DFT results

Compound & Symmetry & System & measured & Functional & Remark & Result \\
\hline
YScInN$_3$ & Cmmm, orthorhombic & - & - & DFT-PBEsol & - & formation enthalpy -1.22 eV atom⁻¹ \\
MgPbS2 & Pmmn & - & - & GLLB-SC & - & calculated band gap 2.12 eV \\
Co$_3$Cu$_3$Sn$_2$ & R3m, rhombohedral & - & - & PW91 & doubtful: it includes the strain energy of another functional's geometry & formation enthalpy 0.14 eV atom⁻¹ \\
Sn3Si7 & R3m & -2.4% biaxial strain in the (0001) plane, other dimensions held & - & DFT (LDA) & - & energy relative to the unstrained structure 16.72 meV atom⁻¹; average in-plane normal stress (+ tensile, − compressive) -4.978 GPa \\
BiFeO$_3$ & R3m, rhombohedral & - & BiFeO3 (R3c): density = 8.37 g/cm³ & DFT-PBEsol & - & lattice parameter a 5.424 Å; c-axis length 6.871 Å; ρ$_{calc}$ 8.901 g cm⁻³; mean nearest-neighbor separation 1.988 Å \\
MgZn$_5$O$_6$ & P3m1, trigonal & +2% isotropic strain within the (0001) plane & - & DFT-PBEsol & - & lattice parameter a 3.311 Å; c-axis length 15.25 Å; ρ$_{calc}$ 5.127 g cm⁻³; mean nearest-neighbor separation 1.988 Å; shortest Mg–neighbor distance in the first coordination shell 1.980 Å; maximum first-shell Mg–neighbour separation r$_{max}$ 1.994 Å \\
NbCr$_3$C$_4$ & Pmmm, orthorhombic & - & - & PET-OMat-S (machine-learned potential) & without LO-TO splitting & highest phonon wavenumber at q = 0 (without LO–TO splitting) 708 cm⁻¹ \\
ZrSn$_2$SiO$_8$ & Cmm2, orthorhombic & - & - & MACE-MPA-0 (machine-learned potential) & - & formation enthalpy -2.38 eV atom⁻¹ \\